When an added Ni atom in a-La2Si2O7 (total charge -1, EF halfway between the band edges, sample mean over cells with the metal at each cell's lowest-energy site) is calculated with PBEsol on r2SCAN geometries (remark: not checked against measurements; a learned potential made the glass), the incorporation energy with respect to bulk Ni is 3.52 eV and the E_sol (ref. free Ni atom) is -1.94 eV. When the V_Ru–C complex in RuTi (No. 221) (C coordinated by 1 Ru and 4 Ti, vacancy formation energy included, C referenced to diamond and removed Ru to elemental Ru) is calculated with RPBE on rescaled r2SCAN geometries (remark: not checked against measurements), the solution energy without ZPE correction is 2.89 eV.